Calculated properties

r2SCAN+rVV10 predicts that polar o-HfO2 with 12.5% of the cations replaced by La and 3.12% of the O sites left vacant as compensation ((001) epitaxial film, biaxial strain of +2%, alloy modelled by one Hf28La4O62 SQS, spatially uniform switching by oxygen transit through the metal planes, via Pbcm) (remark: the polar phase is strongly distorted; includes an atom's hop to another site) has a transition-state volume per cation of 34.86 Å³ and a calculated band gap Eg (at the transition state) of 3.64 eV.
r2SCAN+rVV10 predicts that rock salt AlN with Be on 12.5% of the cation sites and Ti on 12.5% of the cation sites (stress-free, one quasi-random Al36Be6Ti6N48 cell) has a volume per cation of 16.66 Å³.
r2SCAN+rVV10 predicts that polar orthorhombic (Pca21) ZrO2 with Tb on 6.25% of the cation sites and compensating vacancies on 1.56% of the O sites (stress-free, one quasi-random Zr30Tb2O63 cell, uniform polarization reversal with oxygen crossing the cation planes, through Pbcm) (remark: 4f levels left out) has a transition-state volume per cation of 33.52 Å³ and a calculated band gap Eg (at the transition state) of 3.53 eV.
r2SCAN+rVV10 gives zb-ZnO with 4.17% of the cations replaced by Li and 2.08% of the O sites left vacant for charge compensation (zero stress, one Zn46Li2O47 special quasirandom structure (SQS)) a volume per cation of 23.43 Å³.